compound	system	functional	remark	F binding energy (positive if bound) relative to interstitial F 5.4 Å into amorphous Al2O3, Fermi level at mid-gap of GaAs [eV]	EB for F relative to F_i 5.4 Å into a-Al2O3 (EF at GaAs CBM, EB > 0 bound) [eV]
V_O–F complex near the interface of Al2O3 with As-terminated GaAs(001)	1.8 Å inside the amorphous Al2O3 layer from interface 1, the top As-terminated (001) GaAs face	DFT-r2SCAN	one site in one model; includes a wider rearrangement of the stack; its depth differs with its charge; not checked against measurements	0.65	0.65